Calculated properties

RPBE//r2SCAN+rVV10 predicts that the etch step (*Ge)(*GeH)2GeCl + Cl(g) → (*GeH)2GeCl2 + *Ge• (Cl• breaking the Ge-Ge back bond) on Ge(110):H with one H per top Ge (simulation cell with a 1.36 nm² cross-section parallel to the surface) (remark: not checked against measurements; without the halogen atom's spin-orbit coupling) has a ΔE_rxn (separated reactants → product) of -1.44 eV.
harmonic transition-state theory on r2SCAN+rVV10//rev-vdW-DF2 gives CH3CH2CH2CH2* dissociation to CH3CH2CH2CH* + H* on the RuAl(110) surface exposing both Al and Ru (remark: the same calculation in rev-vdW-DF2 missed its lab check on barriers; the slab's lower magnetic state isn't used) a log10 of the forward rate coefficient in s⁻¹ at 200 °C of 11.7, a log10 of the forward rate coefficient in s⁻¹ at 300 °C of 11.9, a log10 of the forward rate coefficient in s⁻¹ at 400 °C of 12.1 and a log10(k_rev/s⁻¹) at 300 °C, per site at unit coverages of 7.8.
RPBE//rev-vdW-DF2 predicts that the reaction Ir(C2H4)2(Cp)* → Ir(cyclo[CCHCHCHCH])(C2H4)2* + H* on Ir(111) precovered with 5.6 CO per nm² (1.61 nm² of surface per periodic cell) (remark: any barrier to entering the layer is left out) has an E_a,app (from the gas-phase reactant) of 1.44 eV.
PBEsol + non-self-consistent spin-orbit coupling on rescaled r2SCAN geometries gives a freestanding 1.88-nm-thick (112)-oriented thin film of Al3Hf [I4/mmm, tetragonal] (D0₂₂ (tI8) phase, 8-atomic-layer film, temperature 300 K, current flowing along [1-10]) (remark: not checked against measurements) a ballistic electrical conductance per unit width with a rigid -0.2 eV shift of the Fermi level of 7.39 G₀/nm, a ballistic electrical conductance per unit width with a rigid -0.1 eV shift of the Fermi level of 6.60 G₀/nm, a ballistic electrical conductance per unit width with a rigid +0.1 eV shift of the Fermi level of 6.83 G₀/nm and a ballistic electrical conductance per unit width with a rigid +0.2 eV shift of the Fermi level of 6.45 G₀/nm.
r2SCAN gives an O atom (bonded to 3 In and 1 Ga at 1.93 to 2.27 Å) in amorphous oxide with a metal composition of In:Ga:Zn = 3:2:1 (pristine structure from quench run 4) (remark: such values missed their lab check; a learned potential made the glass) a C_Q (e²qQ/h) of ¹⁷O of 1.31 MHz and a η (EFG) of 0.63.
HSE06 gives V_O + H near the interface of a-ZrO2 on a-Al2O3 (0.1 Å deep in a-Al2O3, measured from interface 1) (remark: one site in one model; the passivant doesn't stay bonded at the defect; its depth differs with its charge) a net spin magnetic moment in charge state +3 of 0.00 Bohr magnetons, a d(H–O), shortest bond of the H atom, q = +3 of 0.992 angstrom and an IAO atomic charge of H for the defect in charge state +3 of 0.38 e.
r2SCAN predicts that the rearranged defect that replaces one Al with Cl in AuAl [P21/m, monoclinic] (beta = 92°) (remark: not checked against measurements) has a formation energy relative to that of Cl on Al's site, at the 2e Al site whose nearest neighbor is Au at 2.61 Å of -0.17 eV and a formation energy relative to that of Cl on Al's site, at the 2e Al site whose nearest neighbor is Au at 2.59 Å of -0.34 eV.
binary-encounter-Bethe (BEB) theory on G0W0 levels//ωB97X-D3(BJ) gives gaseous InClI (name: chloroiodoindium) (remark: not checked against measurements) a Maxwellian EII rate coefficient at kT_e = 2 eV of 6.5e-16 m³/s, a Maxwellian EII rate coefficient at kT_e = 3 eV of 4.6e-15 m³/s, a Maxwellian EII rate coefficient at kT_e = 5 eV of 2.6e-14 m³/s and a Maxwellian EII rate coefficient at kT_e = 10 eV of 1.1e-13 m³/s.